Calculated properties

## BaVF5 in P212121
DFT-HSE06 results
calculated band gap Eg: 3.66 eV